Calculated properties

low-density amorphous InGaZnO₄ (4.75 g/cm³), Ga atom (bonded to 4 O at 1.81 to 1.90 Å), undefected host, quenched structure no. 7 by r²SCAN with semicore states (remark: such values missed their lab check; a learned potential made the glass) -> gallium-71 quadrupolar coupling C_Q 29.3 MHz